DFT results

Formula, Symmetry, Case, Functional, Surface energy per unit area [J/m^2]
Sr₂ZnGa₂ (010), C2/m, slab thickness = 7.1 Å, MACE-MPA-0 (machine-learned potential), 0.66